Calculated properties

Q: What does DFT-PBEsol give for the (110) surface of Mg5NiZn4 [P4/mmm] (4.5 Å film)?
A: The computed E$_{g}$ is 0.00 eV.

Task: estimate the optB88-vdW result for La$_{3}$N$_{2}$S [P$\bar{3}$m1, no. 164] (remark: doubtful: it includes the strain energy of another functional's geometry).
Answer: enthalpy of formation -1.86 eV/atom

Task: estimate the MACE-MPA-0 (machine-learned potential) result for the (100) surface plane of Au$_{2}$In$_{2}$La [I4/mmm, no. 139] (8.7 Å film).
Answer: specific surface energy 0.72 J m-2

Q: What does DFT-r2SCAN give for a neutral Ge vacancy in Cu$_{2}$GeHgSe$_{2}$Te$_{2}$ [Fmm2, no. 42] (32-atom cell, from the pure elements)?
A: The energy of formation is 1.71 eV.